| Compound | Space group | Case | Theory | Remark | Result |
|---|---|---|---|---|---|
| transition state of the gas-phase abstraction Cu(iPr-amd) + H → Cu(CH3CH(CH3)NC(CH2)NCH(CH3)CH3) + H2 | - | doublet path; iPr-amd: N,N'-diisopropylacetamidinate | ωB97X-D3(BJ) | - | breaking C–H bond length 1.34 angstrom; C–H Mayer BO (bond being broken) 0.49; forming-bond distance r(H–H) 0.95 angstrom; Mayer bond order of the nascent H–H bond 0.51 |
| cleavage of the Si–O bond in Si(OSiH3)(CH3)2-OSiH3, a molecular model of low-k organosilicate glass, by aqueous HF + H3O⁺ | - | 3 more waters included explicitly, 1 mol dm⁻³ etchant with its components already associated, proceeds directly with no adduct | ωB97M-V/SMD//B3LYP-D4 | this method missed its lab check | gas-phase electronic contribution to the activation free energy at 25 °C 14.3 kJ/mol; implicit solvation contribution to the free energy barrier at 25 °C -0.9 kJ/mol; zero-point correction to the Gibbs free energy barrier at 25 °C 7.2 kJ/mol; thermal enthalpy component of the free energy barrier at 25 °C -0.4 kJ/mol; −TΔS‡ at 25 °C 57.7 kJ/mol |
| P42/nmc Hf0.5Zr0.5O2 containing 3.12 cation% Ca, compensating O vacancies on 1.56% and further uncompensated O vacancies on 3.12% of the O sites | - | cell and ions relaxed to zero stress, single Zr16Hf15CaO61 SQS cell | DFT-PBEsol | not checked against measurements; the tetragonal cell is distorted, and is tetragonal only on average; the atoms moved further after the cell was relaxed, which leaves some stress | mean electronic dielectric constant 5.79 |
| amorphous In-Ga-Zn oxide (In:Ga:Zn = 1:1:4) | - | Zn atom (neighbours O at 1.92, 2.04, 2.08 and 2.11 Å; nearest metal Zn at 2.76 Å; 1.85 Å from the defect) at an O vacancy (charge +1; the missing O was bonded to 4 Zn; nearest metals Zn at 1.8 Å, Zn at 1.9 Å, Zn at 2.0 Å, Zn at 3.0 Å and Zn at 3.3 Å) | LAK on r2SCAN geometries | a learned potential made the glass; it may ionize in a larger cell; this form is never the stable one in HSE06 | s contribution to the local spin moment in the PAW sphere 0.004 electrons; spin-up minus spin-down p occupancy of the atom's PAW sphere 0.007 electrons; local d spin magnetization in the PAW sphere 0.012 electrons |
| H-precovered 4H-SiC(0001) surface with bilayer steps, bare only where the reaction needs open sites | - | reaction SiH3CH3(g) → SiH2CH3* + H* (dissociative adsorption; SiH2CH3 goes to the C atom and H to the Si atom) at an atom of a step's edge and a top atom bonded to it (bare C and bare Si), cell cross-section 2.62 nm² parallel to the surface | r2SCAN+rVV10 | not checked against measurements | adsorption energy of the reactant before it reacts (negative values mean binding) -0.67 eV; reaction energy relative to the separated reactants -2.64 eV |
| gas-phase dissociative ionization e⁻ + GePhCl3 → GePhCl2⁺ + Cl + 2 e⁻ | - | - | ωB97M-V//ωB97X-D3(BJ) | not checked against measurements | thermodynamic energy threshold E_thr at 0 K 11.19 eV |
| the gas-phase dissociation ZnEt(vinyl)⁺ → ZnEt + C2H3⁺ | - | - | ωB97M-V//ωB97X-D3(BJ) | not checked against measurements | energy change on dissociation at 0 K 3.34 eV |
| γ-titanium aluminide | P4/mmm | r2SCAN-optimized geometry | r2SCAN + Boltzmann transport with a constant mean free path | this method missed its lab check; a component's sign depends on the scattering that is assumed; the bands' parts of the mean Hall coefficient nearly cancel, so unequal scattering could change even its sign | ordinary R_H (B ∥ a, B → 0, 295 K) -0.352 ×10⁻¹⁰ m³/C; ordinary weak-field Hall coefficient at 295 K with the field along the c axis (negative for electron-like carriers) 0.357 ×10⁻¹⁰ m³/C; directional mean of the ordinary Hall coefficient for ω_cτ ≪ 1 at 295 K (R_H < 0 for electrons) -0.115 ×10⁻¹⁰ m³/C |
| monoclinic ordered Sc0.125Al0.875N | Cm | Cr_{i}, alloy with an ordered atomic arrangement | DD-RSH-CAM | - | d_NN(Cr–N) at q = +3 1.90 angstrom; d_NN(Cr–N) at q = +2 1.99 angstrom; d_NN(Cr–N) at q = +1 2.05 angstrom; d_NN(Cr–N) at q = -1 1.97 angstrom |
| cubic scandium trialuminide | Pm-3m | free-standing 1.55 nm diameter [110] nanowire, wire stoichiometry Al48Sc16, 64 atoms in the 1D unit cell | DFT (r2SCAN) | - | average bond length change upon relaxation from the ideal cut -0.2 %; maximum wire width measured from nucleus to nucleus 14.7 angstrom |
| non-polar orthorhombic (Pbcn) Hf0.5Zr0.5O2 | - | clamped to the polar phase's (001) plane at -2% biaxial strain, in its own lowest orientation, one quasi-random Hf16Zr16O64 cell | DFT (r2SCAN) | not checked against measurements | shortest cell edge in the pseudocubic setting 4.950 angstrom; middle pseudocubic lattice parameter 5.161 angstrom; length of the longest pseudocubic cell edge 5.753 angstrom |
| amorphous In-Ga-Zn oxide (In:Ga:Zn = 2:1:1) | - | Ga atom (bonded to 4 O; 3.23 Å from the defect) at interstitial H (charge -1; as a hydroxyl; nearest metals Zn at 2.4 Å, Zn at 2.5 Å, In at 2.6 Å, In at 2.8 Å and In at 3.0 Å) | DFT (r2SCAN) | not checked against measurements; a learned potential made the glass; metals trap two of the electrons, and in HSE06 such forms are almost never as stable as charge +1; without the cell's charged background, about 0.2 eV higher per unit of positive charge; with the core hole its sign may differ | Ga 1s XPS binding energy shift (initial-state approximation) referenced to the mean of all Ga sites in the defect-free film 0.19 eV; Ga 1s BE shift (initial state only, same atom, defective minus pristine) 0.07 eV |
| gaseous InH(NEt2) | - | name: (diethylamido)hydridoindium | ωB97M-V without VV10//ωB97X-D3(BJ) | not checked against measurements | static isotropic electronic polarizability α_iso 15.9 Å³ |
| rutile TiO2 | - | (101) film at 50% of the full misfit strain on IrO2, space group P21/c | DFT-PBEsol | not checked against measurements | total-energy difference (strained minus stress-free cell) 2.7 meV per formula unit; average biaxial stress (+ tensile, − compressive) -1.8 GPa; film in-plane strain set through the basal cell parameter (positive in tension) -1.31 %; in-plane misfit strain from the c lattice constant (tensile positive) 3.66 % |
| isolated Ni⁰–Re⁰ atom pair | - | lab energies for Ni on stationary Re, classical scattering off the repulsive wall of the lowest electronic state found | scalar-relativistic r2SCAN | not checked against measurements | elastic stopping cross section at 132 eV 193 eV Å²; elastic stopping cross section at 395 eV 384 eV Å²; elastic stopping cross section at 1315 eV 753 eV Å²; elastic stopping cross section at 3946 eV 1280 eV Å² |
| single Ga atom on S-deficient freestanding monolayer 1T-PtS2, with a closest pair of S atoms removed from the top and bottom surfaces | - | - | RPBE on r2SCAN+rVV10 geometries | not checked against measurements; the empty opening is metastable; leaving the opening costs more | trans-sheet penetration energy barrier measured from the deepest adsorption or binding site 1.17 eV |
| an N vacancy near the interface of SiO2 on the polar faces of GaN | - | 1.3 Å into the GaN from interface 1, the Ga face, (0001), of GaN against SiO2, at a site bonded to 4 Ga | HISS | one site in one model; one charge is only metastable; the defect moves or rebonds away from this site; includes a wider rearrangement of the stack; the same calculation in HSE06 missed its lab check | ε(-1/-2) − E_VBM, GaN 4.95 eV; ε(-1/-3) − E_VBM, GaN 4.78 eV |
| amorphous InGaZnO_x (In/Ga/Zn molar ratio 1/1/2) | - | In atom (neighbours O at 2.08, 2.12, 2.17 and 2.42 Å; H at 1.73 Å; nearest metal Zn at 3.05 Å; 1.73 Å from the defect) at an O vacancy holding two H (charge 0; as two H on metals; the missing O was bonded to 3 In and 1 Zn; nearest metals In at 2.1 Å, Zn at 2.3 Å, In at 2.5 Å, In at 2.6 Å and Zn at 3.4 Å) | LAK ΔSCF on r2SCAN geometries | not checked against measurements; a learned potential made the glass; includes a lasting rearrangement of the glass | In 3d core-level shift (CLS) from the mean In binding energy in the pristine film 0.31 eV |
| the reactant complex of the gas-phase protolysis InF3 + HCl → InClF2 + HF | - | singlet | ωB97M-V//ωB97X-D3(BJ) | not checked against measurements | relative enthalpy at 298 K (vs. separated reactants) -48.8 kJ/mol |
| antipolar orthorhombic (Pbca) Hf0.5Zr0.5O2 with Al on 6.25% of cation sites, compensating vacancies on 1.56% and uncompensated vacancies on 3.12% of O sites | - | cell and ions relaxed to zero stress, single Hf15Zr15Al2O61 SQS cell | DFT-PBEsol | not checked against measurements | total energy relative to the ferroelectric orthorhombic phase (Pca21) 1.7 meV per formula unit |
| CH3N(CH)CH2* → CH3N(CH)CH* + H* on Ir(111) | - | - | rev-vdW-DF2 | this method missed its lab check | activation barrier relative to the adsorbed reactant 0.54 eV |
| N at the Σ3 (110) twist grain boundary in bcc Mo | - | interstitial, 2.37 solute atoms per nm² | DFT (r2SCAN) | - | shortest N–Mo interatomic distance 2.02 angstrom; QTAIM (Bader) atomic charge of the N solute -1.55 e; change in grain boundary normal expansion with respect to the clean boundary 0.11 angstrom |
| AlN (wurtzite), Zn content 8.33% and Ta content 4.17% of cation sites | - | cell and ions relaxed to zero stress, single Al42Zn4Ta2N48 SQS cell | r2SCAN+rVV10 | this method missed its lab check | optical dielectric constant normal to the c-axis 4.51; out-of-plane optical dielectric constant (parallel to c) 4.71 |
| hydroxylated monoclinic HfO2(-111), with 2.3 terminal OH and 2.3 bridging OH per nm² | - | Hf atom (in C6H17HfN2; bonded to H and 2 N, and to 2 O of the surface) of the adsorbed product of the step O-Hf(NEtMe)3* → O-HfH(NEtMe)2* + MeN=CHMe (earlier: Hf(NEtMe)4 binds at O-H and loses NEtMe as HNEtMe), coverage 0.76 per nm² | HSE06 ΔSCF on r2SCAN+rVV10 geometries | its lab check passed, but had no case like this; the product may have lower forms; less sure for a transition metal in a compound | Hf 4f7/2 chemical shift referenced to the substrate's own Hf 4f7/2 line -0.77 eV |